Computed values

When V7Mo (I4/mmm) is calculated with PET-OMat-S (machine-learned potential), the elastic stiffness coefficient c44 is 5.03 GPa, the Poisson's ratio (Hill) is 0.453, the polycrystalline longitudinal elastic wave velocity vl is 5.393 km s⁻¹, the polycrystalline transverse sound velocity is 1.585 km s⁻¹ and the elastic Debye temperature θD is 224.7 K.